Calculated properties

amorphous HfO₂ with 6.7×10¹⁴ OH/cm², inhibitor layer of hexafluoroacetylacetone (enol) (bound by Hhfac + OH* → C5HO2F6* + H2O), 1.19 nm² cell by optB88-vdW//r²SCAN+rVV10 (remark: r2SCAN+rVV10 missed its lab check on layers' densities and losses; one patch of a glass that a learned potential made) → differential reaction energy per molecule between coverages of 0 and 0.8 nm⁻² -0.91 eV, differential reaction energy per molecule between coverages of 0.8 and 1.7 nm⁻² -1.05 eV, differential reaction energy per molecule between coverages of 1.7 and 2.5 nm⁻² -0.84 eV, differential reaction energy per molecule between coverages of 2.5 and 3.3 nm⁻² 0.28 eV
bare Cu(111), inhibitor layer of butyl(dimethylamino)dimethylsilane (bound by SiMe2(nBu)(NMe2) → SiC8H20N* + ½ H2), 1.48 nm² cell by optB88-vdW//r²SCAN+rVV10 (remark: r2SCAN+rVV10 missed its lab check on layers' densities and losses) → differential reaction energy per molecule between coverages of 0 and 0.7 nm⁻² -0.32 eV, differential reaction energy per molecule between coverages of 0.7 and 1.3 nm⁻² -0.53 eV, differential reaction energy per molecule between coverages of 1.3 and 2 nm⁻² 0.25 eV
SiOCH model surface of methylated a-SiO₂ (2.8 Si-CH₃/nm², 1.4 OH/nm²), inhibitor layer of bis(dimethylamino)dimethylsilane (bound by SiMe2(NMe2)2 + H* → SiC4H12N* + C2H7N), 1.45 nm² cell by r²SCAN+rVV10 (remark: this method missed its lab check on layers' densities and losses; another form might fill its gaps; one patch of a glass that a learned potential made; the slab may have a lower form) → differential reaction energy per molecule between coverages of 0 and 0.7 nm⁻² -1.12 eV, differential reaction energy per molecule between coverages of 0.7 and 1.4 nm⁻² 0.23 eV
amorphous Al₂O₃ with 7.2×10¹⁴ OH/cm², inhibitor layer of HCOOH (bound by HCOOH + OH* → CHO2* + H2O), 1.11 nm² cell by rev-vdW-DF2//r²SCAN+rVV10 (remark: r2SCAN+rVV10 missed its lab check on layers' densities and losses; one patch of a glass that a learned potential made; sensitive to the site; the slab has a lower form) → differential reaction energy per molecule between coverages of 0 and 0.9 nm⁻² -0.60 eV, differential reaction energy per molecule between coverages of 0.9 and 1.8 nm⁻² -0.69 eV, differential reaction energy per molecule between coverages of 1.8 and 2.7 nm⁻² -0.04 eV, differential reaction energy per molecule between coverages of 2.7 and 3.6 nm⁻² -0.33 eV, differential reaction energy per molecule between coverages of 3.6 and 4.5 nm⁻² 0.05 eV, differential reaction energy per molecule between coverages of 4.5 and 5.4 nm⁻² 0.53 eV
W (110), bare, inhibitor layer of trimethoxy(propyl)silane (bound by Si(nPr)(OMe)3 → SiC5H13O2* + CH2O* + ½ H2), 1.48 nm² cell by r²SCAN+rVV10 (remark: this method missed its lab check on layers' densities and losses) → differential reaction energy per molecule between coverages of 0 and 0.7 nm⁻² -2.94 eV, differential reaction energy per molecule between coverages of 0.7 and 1.3 nm⁻² -2.78 eV, differential reaction energy per molecule between coverages of 1.3 and 2 nm⁻² -1.34 eV
bare Mo(110), ordered monolayer of the amine C4H11N (R-NH2 → RNH2*, R = butyl) by rev-vdW-DF2 (remark: not checked against measurements; a small difference, which magnifies errors) → differential reaction energy per molecule from 3.58 to 4.09 molecules/nm² (negative = favorable) -0.6 eV, differential reaction energy per molecule from 4.09 to 4.77 molecules/nm² (negative = favorable) -1.3 eV
amorphous Si3N4 with 4.3 NH2 and 4.3 NH per nm², inhibitor layer of butyltrihydroxysilane (bound by Si(nBu)(OH)3 + NH2* → SiC4H11O3* + NH3), 1.16 nm² cell by ωB97M-V//r²SCAN+rVV10 (remark: r2SCAN+rVV10 missed its lab check on layers' densities and losses; one patch of a glass that a learned potential made; the slab has a lower form) → differential reaction energy per molecule between coverages of 0 and 0.9 nm⁻² -1.65 eV, differential reaction energy per molecule between coverages of 0.9 and 1.7 nm⁻² -1.70 eV, differential reaction energy per molecule between coverages of 1.7 and 2.6 nm⁻² -1.49 eV, differential reaction energy per molecule between coverages of 2.6 and 3.4 nm⁻² -1.36 eV, differential reaction energy per molecule between coverages of 3.4 and 4.3 nm⁻² -1.06 eV
bare (111)-oriented gold surface, ordered monolayer of the phosphonic acid C8H19O3P (R-PO(OH)2 → RPO3H* + ½ H2, R = octyl) by r²SCAN+rVV10 on rev-vdW-DF2 geometries (remark: not checked against measurements; without the herringbone reconstruction; a small difference, which magnifies errors) → differential reaction energy per molecule from 3.43 to 3.92 molecules/nm² (negative = favorable) -1.2 eV, differential reaction energy per molecule from 3.92 to 4.58 molecules/nm² (negative = favorable) -1.7 eV
adsorbate-free monoclinic WO₃(001) surface, ordered monolayer of the carboxylic acid C7H6O2 (R-COOH → RCOO* + H*, R = phenyl, H* on a surface anion) by BEEF-vdW on rev-vdW-DF2 geometries (remark: not checked against measurements; a small difference, which magnifies errors; at one density or more, protons moved, so the layer isn't quite the equation's product) → differential reaction energy per molecule from 1.84 to 3.69 molecules/nm² (negative = favorable) -1.1 eV
pristine Cu₂O(111), ordered monolayer of the thiol C6H5F9S (R-SH → RS* + H*, R = 1H,1H,2H,2H-perfluorohexyl, H* on a surface anion) by optB88-vdW on rev-vdW-DF2 geometries (remark: not checked against measurements; a non-stoichiometric surface may be more stable; a small difference, which magnifies errors; at one density or more, includes a rearrangement of the surface) → differential reaction energy per molecule from 1.61 to 2.15 molecules/nm² (negative = favorable) -2.5 eV, differential reaction energy per molecule from 2.15 to 3.23 molecules/nm² (negative = favorable) -2.0 eV
clean TiN(100) surface, inhibitor layer of acetic acid (bound by AcOH → C2H3O2* + ½ H2), 1.78 nm² cell by optB88-vdW//r²SCAN+rVV10 (remark: r2SCAN+rVV10 missed its lab check on layers' densities and losses) → differential reaction energy per molecule between coverages of 0 and 0.6 nm⁻² -2.38 eV, differential reaction energy per molecule between coverages of 0.6 and 1.1 nm⁻² -2.46 eV, differential reaction energy per molecule between coverages of 1.1 and 1.7 nm⁻² -2.45 eV, differential reaction energy per molecule between coverages of 1.7 and 2.2 nm⁻² -2.48 eV, differential reaction energy per molecule between coverages of 2.2 and 3.4 nm⁻² -2.50 eV, differential reaction energy per molecule between coverages of 3.4 and 3.9 nm⁻² -2.47 eV
H-terminated Si(111) (one H per surface Si atom), ordered monolayer of the alkene C8H8 (Si-H* + R-CH=CH2 → Si-CH2CH2R*, R = phenyl) by optB88-vdW on rev-vdW-DF2 geometries (remark: not checked against measurements; a small difference, which magnifies errors) → differential reaction energy per molecule from 3.13 to 3.91 molecules/nm² (negative = favorable) -2.4 eV, differential reaction energy per molecule from 3.91 to 5.21 molecules/nm² (negative = favorable) -0.7 eV